Calculated properties

Pd2In3 (space group #164), -1% biaxial strain in the (10-10) plane by PET-OMAD-S (machine-learned potential) => E(ε) − E(0) 1.976 meV atom⁻¹, average in-plane normal stress (+ tensile, − compressive) -1.635 GPa
MgCd3SeTe3 (space group #156), -3.6% biaxial strain in the (0001) plane by PET-OMat-S (machine-learned potential) => E(ε) − E(0) 18.97 meV atom⁻¹, average in-plane normal stress (+ tensile, − compressive) -2.525 GPa
ordered Ta1.5Nb0.5O3 (space group #2), +2.4% uniaxial strain along [100] by PET-OMAD-S (machine-learned potential) => E(ε) − E(0) 5.286 meV atom⁻¹, σ (uniaxial, tension positive) 5.347 GPa
Mn2AlB2 MAB phase, +1.2% biaxial strain in the (001) plane by PET-OMat-S (machine-learned potential) => E(ε) − E(0) 3.645 meV atom⁻¹, average in-plane normal stress (+ tensile, − compressive) 5.276 GPa
VP4 (space group #15), +1.5% biaxial strain in the (100) plane by PET-MAD-S 1.6 (machine-learned potential) => E(ε) − E(0) 4.563 meV atom⁻¹, average in-plane normal stress (+ tensile, − compressive) 3.064 GPa
demicheleite-(Br) (BiSBr) (space group #62), +1.2% biaxial strain in the (010) plane by PET-MAD-S 1.6+D3(BJ) (machine-learned potential) => E(ε) − E(0) 0.949 meV atom⁻¹, average in-plane normal stress (+ tensile, − compressive) 0.462 GPa
double perovskite NaLa2TaO6, +1.5% shear strain between [010] and [001] by PET-OMat-S (machine-learned potential) => E(ε) − E(0) 0.575 meV atom⁻¹, shearing stress (τ) 0.870 GPa
Ni2In3 (space group #164), +2.4% uniaxial strain along [0001] by CHGNet 0.3.0 (machine-learned potential) => E(ε) − E(0) 2.529 meV atom⁻¹, σ (uniaxial, tension positive) 1.694 GPa
MgCd3Se3Te (space group #25), +0.5% biaxial strain in the (001) plane by PET-OMAD-S (machine-learned potential) => E(ε) − E(0) 0.371 meV atom⁻¹, average in-plane normal stress (+ tensile, − compressive) 0.515 GPa
ordered Ge0.5Si3.5C (space group #160), -0.5% biaxial strain in the (11-20) plane by SevenNet-0 (machine-learned potential) => E(ε) − E(0) 0.495 meV atom⁻¹, average in-plane normal stress (+ tensile, − compressive) -0.977 GPa
Ti2CoPt2CuAl2 (space group P-4m2), +3% shear strain between [001] and [100] by PET-OMat-S (machine-learned potential) (remark: not the ground state) => E(ε) − E(0) 3.310 meV atom⁻¹, shearing stress (τ) 2.486 GPa
La2PbI2 (space group #166), -0.5% biaxial strain in the (001) plane by PET-OMat-S+D3(BJ) (machine-learned potential) => E(ε) − E(0) 0.191 meV atom⁻¹, average in-plane normal stress (+ tensile, − compressive) -0.159 GPa
K2ZrTiO6 (space group #8), -0.8% uniaxial strain along [100] by DFT-PBEsol => E(ε) − E(0) 0.265 meV atom⁻¹, σ (uniaxial, tension positive) -0.804 GPa
K2Sn4SeS7 (space group #1), +3% biaxial strain in the (010) plane, other dimensions held by DFT-r2SCAN => E(ε) − E(0) 6.233 meV atom⁻¹, average in-plane normal stress (+ tensile, − compressive) 1.074 GPa
NaCl-type CdTe, +1.5% biaxial strain in the (110) plane, other dimensions held by MACE-MPA-0 (machine-learned potential) => E(ε) − E(0) 3.879 meV atom⁻¹, average in-plane normal stress (+ tensile, − compressive) 1.375 GPa
Nb2ZrSeTe5 (space group #156), +2.4% biaxial strain in the (0001) plane, other dimensions held by rev-vdW-DF2 (remark: doubtful) => E(ε) − E(0) 10.87 meV atom⁻¹
chalcopyrite CuAlTe2, +0.8% uniaxial strain along [100] by PET-OMat-S (machine-learned potential) => E(ε) − E(0) 0.200 meV atom⁻¹, σ (uniaxial, tension positive) 0.294 GPa
MgIn2HfO6 (space group #148), -1.5% uniaxial strain along [1-100] by DFT-r2SCAN => E(ε) − E(0) 2.002 meV atom⁻¹, σ (uniaxial, tension positive) -3.285 GPa
In4N3P (space group #8), +1.6% biaxial strain in the (001) plane by DFT-r2SCAN => E(ε) − E(0) 4.736 meV atom⁻¹, average in-plane normal stress (+ tensile, − compressive) 2.800 GPa
Pt2Ge2TeSe (space group P21), -2% uniaxial strain along [010] by DFT-PBEsol => E(ε) − E(0) 5.610 meV atom⁻¹, σ (uniaxial, tension positive) -4.558 GPa
Bi2AlS4I (space group #12), +2% biaxial strain in the (001) plane by PET-MAD-S 1.6 (machine-learned potential) => E(ε) − E(0) 5.014 meV atom⁻¹, average in-plane normal stress (+ tensile, − compressive) 1.506 GPa
FeSn4 (space group #124), +1.5% biaxial strain in the (001) plane, other dimensions held by DFT-PBEsol => E(ε) − E(0) 4.194 meV atom⁻¹, average in-plane normal stress (+ tensile, − compressive) 1.864 GPa
Cd3ZnS2Te2 (space group R3m), +1% biaxial strain in the (0001) plane, other dimensions held by DFT-r2SCAN => E(ε) − E(0) 2.061 meV atom⁻¹, average in-plane normal stress (+ tensile, − compressive) 1.127 GPa
CoPtNi2Si4 (space group #6), -1% uniaxial strain along [100] by DFT-r2SCAN (remark: doubtful) => E(ε) − E(0) 0.880 meV atom⁻¹